DFT results

## C$_6$H$_8$Al$_2$O$_4$ (P$\bar{1}$), P = 6 GPa
rVV10 results
unit-cell parameter a: 4.900 angstrom
unit cell dimension b: 4.833 angstrom
lattice constant c: 7.121 angstrom
calculated density: 2.010 g cm⁻³
average distance from each atom to its closest neighbor: 1.156 angstrom
shortest center-to-vertex distance in the Al coordination polyhedron: 1.742 angstrom

## Co$_3$Ni (P$\bar{6}$m2), P = 8 GPa
WC results
average DOS within approximately ±0.2 eV of the Fermi level: 0.940 states/eV per atom
average Fermi velocity: 3.084 10⁵ m/s
spin polarisation of the electronic states near the Fermi level: -65.73 %
maximum atom-resolved spin moment: 1.618 Bohr magnetons
orbital moment m$_{orb}$ of the most strongly magnetic element: 0.075 Bohr magnetons

## seleninyl fluoride (P2$_1$/m)
rev-vdW-DF2 results
bulk modulus: 12 GPa

## Eu$_2$CuH$_6$ (P$\bar{3}$m1)
MACE-MPA-0 (machine-learned potential) results
G$_H$: 43.55 GPa
E$_{VRH}$: 106.1 GPa
c$_{11}$: 111.1 GPa
c$_{12}$: 37.23 GPa
c$_{13}$: 33.18 GPa
c$_{33}$: 137.3 GPa

## Ga4Al3As7 (P1)
GFN1-xTB (tight binding) results
G$_H$: 28.89 GPa
E$_{VRH}$: 74.85 GPa
E$_{rel}$ (reference: C2 ordering, 62% unlike pairs): 2.108 meV atom⁻¹
Poisson's ratio (Voigt–Reuss–Hill average): 0.295
empirical Vickers hardness estimate: 4.363 GPa
v$_L$ (polycrystal): 4.667 km s⁻¹

## Hf3Mo4N7 (C2/m)
vdW-DF2 results
remark: doubtful: it includes the strain energy of another functional's geometry
heat of formation: -0.79 eV per atom

## Hf$_3$Al$_5$ (Pmmm)
r²SCAN results
average DOS within approximately ±0.2 eV of the Fermi level: 0.444 states/eV per atom

## MnRh2In4 (P4/mmm)
r²SCAN results
remark: doubtful: two programs disagree under PBEsol
calculated density: 9.099 g cm⁻³

## SrMg$_2$As$_2$O$_8$ (R$\bar{3}$)
HSE06 results
calculated energy band gap: 5.55 eV

## CrIr$_2$ (Cmcm)
r²SCAN results
volume per atom: 13.3 Å3/atom

## Ba$_2$TiRuO$_6$ (P4/mmm)
MACE-MPA-0 (machine-learned potential) results
remark: without LO-TO splitting
highest optical phonon frequency at Γ: 561 cm^-1

## AgBi$_3$O$_6$ (P2/m), cell parameters taken from CuBi$_3$O$_6$
HSE06 results
calculated energy band gap: 1.56 eV